Computed values

| formula | case | theory | remark | total electron impact ionisation cross-section at 8 eV [Å²] | total electron impact ionisation cross-section at 10 eV [Å²] | total electron impact ionisation cross-section at 12 eV [Å²] | total electron impact ionisation cross-section at 15 eV [Å²] | total electron impact ionisation cross-section at 20 eV [Å²] | total electron impact ionisation cross-section at 30 eV [Å²] |
|---|---|---|---|---|---|---|---|---|---|
| gaseous Ir(MeCp)2 | name: bis(methylcyclopentadienyl)iridium | binary-encounter-Bethe (BEB) theory on G0W0 levels//ωB97X-D3(BJ) | not checked against measurements | 1.23 | 3.41 | 5.89 | 10.5 | 19.0 | 30.6 |
| gaseous Fe(CO)3(N2) | name: tricarbonyl(dinitrogen)iron | binary-encounter-Bethe (BEB) theory on G0W0 levels//ωB97X-D3(BJ) | not checked against measurements | 0.0464 | 0.552 | 1.11 | 1.87 | 4.44 | 9.30 |
| gaseous AlH(OSiMe3) | name: hydrido(trimethylsiloxo)aluminium | binary-encounter-Bethe (BEB) theory on G0W0 levels//ωB97X-D3(BJ) | not checked against measurements | 0.0105 | 0.363 | 0.993 | 2.97 | 7.40 | 13.3 |
| gaseous Rh(OMe) | name: methoxorhodium | binary-encounter-Bethe (BEB) theory on G0W0 levels//ωB97X-D3(BJ) | not checked against measurements | 0.0146 | 0.751 | 1.90 | 3.59 | 6.33 | 9.80 |